First-principles data

With optB86b-vdW, we obtain for a (1 1 1)-oriented surface of Ca2Rh (space group Fm-3m) (15.7 Å film) a WF of 2.80 eV. Calculations on a (1 0 0)-oriented surface of TiCuSb (space group I4/mmm) (11.6 Å film) with r2SCAN+SOC (remark: doubtful: it includes the strain energy of another functional's geometry) yield a specific surface energy of 1.23 J/m². Calculations on the (110) surface of CaZr4Zn5 (space group P4/mmm) (9.5 Å film) with PBEsol yield a WF of 3.93 eV. Calculations on a neutral vacancy on the Cl sublattice in double perovskite Cs2NaSbCl6 (space group Fm-3m) (40-atom cell, from the pure elements) with PBEsol yield an E_f of 2.81 eV. With LDA, we obtain for a Mo substitutional on Ag in chalcopyrite silver indium ditelluride (25% Mo) (remark: doubtful) a net spin magnetic moment per cell of 0.171 Bohr magnetons and a highest spin moment of any atom of 0.101 Bohr magnetons. Calculations on Zr substituting for Sc (next to 10 In and 2 Sc) in Sc3In7 (space group P-1) (1 in 9) with r2SCAN yield an energy of substitution of 0.20 eV. With HSE06+D3(BJ), we obtain for NbSn3S8 (space group P3m1) an average DOS within approximately ±0.4 eV of the Fermi level of 0.148 states/eV per atom. Calculations on a (0 0 1)-oriented surface of TaPt8 (space group I4/mmm) (7.8 Å film) with SG4 (remark: doubtful: it includes the strain energy of another functional's geometry) yield a specific surface energy of 2.63 J/m². With r2SCAN, we obtain for Sr substituting for Y (15-fold site) in Y5Sn3 (space group P63/mcm) (1 in 20) a unit-cell parameter a of 8.977 Å, a c-axis lattice parameter of 6.645 Å, an average bond length at the dopant site (15 nearest neighbors) of 3.734 Å and a per-atom volume change ΔV/V0 of 1.306 %. With HSE06, we obtain for a neutral S interstitial in Zn6S5Se (space group Pm) (24-atom cell, from the pure elements) an E_f of 2.53 eV. Calculations on a neutral Y vacancy (site 1 of 2) in Y2Sc3InN6 (space group Pm) (24-atom cell, from the pure elements) with LDA (remark: doubtful: it includes the strain energy of another functional's geometry) yield an E_f of 9.84 eV. With r2SCAN, we obtain for PdCu5Ag3 (space group Imm2) an E_f of 0.05 eV per atom.